{"compound": "clean InAs(110)", "system": "Cl atom (in Cl3Hf; bonded to Hf; Cl-Hf 2.33 Å; one of 2 alike) of the adsorbed product of the step HfCl4 → HfCl3* + Cl*, adsorption density 0.64 nm⁻²", "method": "r2SCAN+rVV10", "remark": "the product may have lower forms", "height h above the top non-H atom of the adsorbate-free slab [Å]": 1.6}
{"compound": "Ir(111)-(2×2) with 0.25 ML of O in fcc sites", "system": "F atom (bonded to Ta; F-Ta 1.88 Å) of intact adsorbed TaF5, adsorption density 0.98 nm⁻²", "method": "r2SCAN+rVV10", "remark": "a bond of the surface opens", "height h above the top non-H atom of the adsorbate-free slab [Å]": 2.9}
{"compound": "clean MgO(100)", "system": "F atom (bonded to C, and to Mg of the surface; F-C 1.52 Å, F-surface Mg 2.08 Å) of intact adsorbed hexafluorobutadiene, adsorption density 0.71 nm⁻²", "method": "r2SCAN+rVV10", "remark": "at best metastable, as a reacted form is lower", "height h above the top non-H atom of the adsorbate-free slab [Å]": 2.1}
{"compound": "adsorbate-free β-Si3N4(0001)", "system": "O atom (bonded to C; O-C 1.13 Å) of intact adsorbed Mo(CO)6, adsorption density 0.67 nm⁻²", "method": "r2SCAN+rVV10", "remark": "the surface is metastable, as it has a lower form; at best metastable, as a reacted form is lower", "height h above the top non-H atom of the adsorbate-free slab [Å]": 3.7}